When the (111) face of beta-OsP4 (top layer P, then P and Os, from the bulk band edges) is calculated with r2SCAN, the ionization potential is 5.36 eV. When N on S's site in K2ZnSb(SH)S3 [P-1] (site 2i at 0.01 0.8 0.29) is calculated with DD-RSH-CAM, the transition level above valence band (+3/+2) is 0.28 eV, the transition level below conduction band (+3/+2) is 4.32 eV, the transition level above valence band (0/-1) is 2.11 eV and the transition level below conduction band (0/-1) is 2.50 eV. When the (111) surface of Ba2CaTeO6 [Fm-3m] (ending in half a plane of Ca over Ba, from the bulk band edges) is calculated with HSE06, the electron affinity is -1.05 eV. We ran r²SCAN with HSE06 band edges on a carbon substitutional on oxygen in LaSb5O12 [R-3m, no. 166] (site 18h at 0.12 0.88 0.13) and found that its transition level above valence band (+4/+2) is 1.60 eV, its transition level below conduction band (+4/+2) is 3.10 eV, its transition level above valence band (+2/+1) is 2.23 eV, its transition level below conduction band (+2/+1) is 2.47 eV, its transition level above valence band (-1/-2) is 3.57 eV and its transition level below conduction band (-1/-2) is 1.13 eV. When an oxygen substitutional on nitrogen in ordered Ga0.75Al0.25N [P-43m, no. 215] (in the growth that favours it most) is calculated with r²SCAN with HSE06 band edges, the formation energy with Fermi level in mid gap is 0.26 eV. We ran r2SCAN on the (100) face of ordered AuIn0.5Ga0.5 [P2_1/m, no. 11] (top layer 2 Au, then In) and found that its work function is 4.31 eV. When a neutral nitrogen vacancy in La2N2Te [C2/c, no. 15] (N-rich) is calculated with r2SCAN, the unrelaxed formation energy is 2.04 eV and the change of net moment is 1 μB. We ran r2SCAN on the (011) surface of SrRh2O4 [Pmmn] (ending in half a plane of O over Sr, 2 O and 4 Rh, from the bulk band edges) and found that its electron affinity is 2.41 eV. We ran r²SCAN with HSE06 band edges on the yttrium self-interstitial in orthorhombic perovskite YCoO3 (remark: further charges may be stable) and found that its unpaired electrons (charge +3) is 0.00 and its unpaired electrons (charge +2) is 1. We ran r²SCAN with HSE06 band edges on P on S's site in IrSbS [Pbca] (in the growth that favours it most) (remark: further charges may be stable) and found that its formation energy with Fermi level at valence band top (charge -1) is 1.81 eV. We ran r²SCAN with HSE06 band edges on a selenium vacancy in AgAl3As2Se2 [P-4m2, no. 115] and found that its emission width at 300 K (hole capture at charge -1) is 0.26 eV. When the (0001) face of YCrTeO6 [P-31c, no. 163] (top layer a half-occupied layer of Y, then 3 O) is calculated with r²SCAN+U, the moment within spheres of topmost atoms (Cr) is 2.31 μB.